Computed values

r2SCAN+rVV10 run on PdCuIn₄ (space group P4/mmm) (remark: doubtful) finished: density of states within about 0.4 eV of the Fermi level = 0.340 states/eV per atom
HSEsol run on Sr₃SbO₆ (space group R3̄) finished: density of states within about 0.4 eV of the Fermi level = 0.568 states/eV per atom
LDA run on LaMo₂Si₂C (space group P4/mmm), tin on the silicon site, substitution level 1/8 finished: density of states within about 0.4 eV of the Fermi level = 0.547 states/eV per atom
GGA-PBEsol run on HfCu₈In₃ (space group Cm), zinc on the indium site (next to 12 Cu, 3 Hf and 1 In), substitution level 1/9 finished: density of states within about 0.4 eV of the Fermi level = 0.250 states/eV per atom
HSE run on ScTi2Al4 (space group I4/mmm), neutral H interstitial, 28-atom cell finished: density of states within about 0.4 eV of the Fermi level = 0.578 states/eV per atom
WC run on Sr₂MgPt₂Sn₃ (space group Cm), bismuth on the tin site (site 3 of 3), substitution level 1/12 finished: density of states within about 0.4 eV of the Fermi level = 0.390 states/eV per atom
r²SCAN run on Fe₅Al₈ (space group I4̄3m), scandium on the aluminum site (12-fold site), substitution level 1/16 finished: density of states within about 0.4 eV of the Fermi level = 0.450 states/eV per atom, spin polarisation near the Fermi level = -41.69 %, net spin moment of the cell = 16.95 μB, largest spin moment on one atom = 2.249 μB
r²SCAN run on cubic perovskite SrFeO₃ (space group Pm3̄m) finished: density of states within about 0.4 eV of the Fermi level = 0.165 states/eV per atom, spin polarisation near the Fermi level = 11.16 %, largest spin moment on one atom = 3.291 μB; vs measured: ordered moment = 2.7 μB (cubic perovskite, for Fe, 77 K, stoichiometric, helical order)
HSE run on MAX-phase Nb₂GaC, zinc on the gallium site, substitution level 1/8 finished: density of states within about 0.4 eV of the Fermi level = 0.321 states/eV per atom
r²SCAN run on Mo₃Cu₄Al₄ (space group Cm), gold on the copper site (site 4 of 4), substitution level 1/12 finished: density of states within about 0.4 eV of the Fermi level = 0.489 states/eV per atom
HSE run on TaPt (space group P4/nmm), neutral antisite tantalum on the platinum sublattice, periodic cell with 32 atoms finished: density of states within about 0.4 eV of the Fermi level = 0.446 states/eV per atom
optPBE-vdW run on Sr₂CaYMg₈Pt₄ (space group Cm) finished: density of states within about 0.4 eV of the Fermi level = 0.544 states/eV per atom
SCAN+rVV10 run on MgLa₂CBi (space group P4/mmm), neutral boron interstitial, periodic cell with 40 atoms finished: density of states within about 0.4 eV of the Fermi level = 0.411 states/eV per atom
r²SCAN run on MgCu₂Zn₄ (space group I4/mmm), neutral missing zinc atom, periodic cell with 28 atoms finished: density of states within about 0.4 eV of the Fermi level = 0.282 states/eV per atom
r2SCAN+rVV10 run on Sc3Fe8Ga (space group Cm), Os substituting for Fe (site 1 of 4), 1 in 24 finished: density of states within about 0.4 eV of the Fermi level = 0.701 states/eV per atom, spin polarisation near the Fermi level = -32.11 %, net spin moment of the cell = 46.05 μB, largest spin moment on one atom = 2.558 μB
vdW-DF2 run on In₃BiTe₄ (space group I4/mmm), neutral antisite bismuth on the indium sublattice (site 2 of 2), periodic cell with 32 atoms finished: density of states within about 0.4 eV of the Fermi level = 0.456 states/eV per atom
GGA-PBEsol run on CaY₃Ag₄ (space group P4/mmm), neutral antisite silver on the yttrium sublattice (site 2 of 3), periodic cell with 32 atoms finished: density of states within about 0.4 eV of the Fermi level = 0.703 states/eV per atom
r²SCAN run on CaPt₇Bi₂P₂ (space group I4/mmm), neutral missing phosphorus atom, periodic cell with 24 atoms finished: density of states within about 0.4 eV of the Fermi level = 0.398 states/eV per atom
rev-vdW-DF2 run on Ti₃Ni₂AgAl₁₅ (space group Cm) finished: density of states within about 0.4 eV of the Fermi level = 0.517 states/eV per atom
r2SCAN+rVV10 run on TaW3S4Se4 (space group Pm), Bi substituting for W (site 3 of 3), 1 in 6 finished: density of states within about 0.4 eV of the Fermi level = 0.382 states/eV per atom
HSE run on Sc₅Se₄S (space group I4/m), tellurium on the selenium site, substitution level 1/12 finished: density of states within about 0.4 eV of the Fermi level = 0.325 states/eV per atom
HISS run on Fe₂Co₃ (space group I4/mmm) finished: density of states within about 0.4 eV of the Fermi level = 0.178 states/eV per atom, spin polarisation near the Fermi level = 7.40 %, largest spin moment on one atom = 3.304 μB
r2SCAN+SOC run on Pd3NiSi4 (space group Pm), Zn substituting for Si (site 2 of 4), 1 in 16 finished: density of states within about 0.4 eV of the Fermi level = 0.258 states/eV per atom
r²SCAN run on YbOs2 (space group P63/mmc), Ca substituting for Yb, 1 in 12 finished: density of states within about 0.4 eV of the Fermi level = 2.795 states/eV per atom
SCAN run on MgPt5P (space group P4/mmm) finished: density of states within about 0.4 eV of the Fermi level = 0.374 states/eV per atom
HSE run on Ti₅Sn₃ (space group P6₃/mcm), aluminum on the tin site, substitution level 1/12 finished: density of states within about 0.4 eV of the Fermi level = 0.503 states/eV per atom
r²SCAN run on Mo₄Cr₃ (space group Cmmm), lead on the molybdenum site (14-fold site), substitution level 1/16 finished: density of states within about 0.4 eV of the Fermi level = 0.873 states/eV per atom
GGA-PBEsol run on TiPdAu₆ (space group C2/m), zinc on the palladium site, substitution level 1/4 finished: density of states within about 0.4 eV of the Fermi level = 0.558 states/eV per atom
HSE run on Ba2SrMgO (space group P4/mmm), Ca substituting for Ba, 1 in 12 finished: density of states within about 0.4 eV of the Fermi level = 0.604 states/eV per atom
rVV10 run on V₂TiMoS₈ (space group Pmm2), neutral missing sulfur atom (next to 2 Ti and 1 V), periodic cell with 24 atoms finished: density of states within about 0.4 eV of the Fermi level = 0.521 states/eV per atom, spin polarisation near the Fermi level = 0.08 %, net spin moment of the cell = 1.079 μB, largest spin moment on one atom = 0.412 μB
MVS run on TaMo₂ (space group I4/mmm), neutral missing tantalum atom, periodic cell with 27 atoms finished: density of states within about 0.4 eV of the Fermi level = 0.639 states/eV per atom
GGA-PBEsol run on RuIr₃ (space group Pm3̄m), neutral boron interstitial, periodic cell with 32 atoms finished: density of states within about 0.4 eV of the Fermi level = 0.880 states/eV per atom